Calculated properties

PBEsol predicts that Ti6Ru5Ir (Immm, orthorhombic) has a Debye temperature from elastic constants of 477.3 K.
MACE-MPA-0 (machine-learned potential) gives ScHf2Rh4Zn (R-3m, rhombohedral) (remark: doubtful: the cell is unstable against strain in DFT) a modulus of rigidity (Hill average) of 41.61 GPa, a Young's modulus E in the Hill approximation of 115.3 GPa, an elastic tensor component C11 of 249.1 GPa, an elastic tensor component C12 of 138.8 GPa, an elastic tensor component C13 of 113.5 GPa and an elastic tensor component C33 of 279.8 GPa.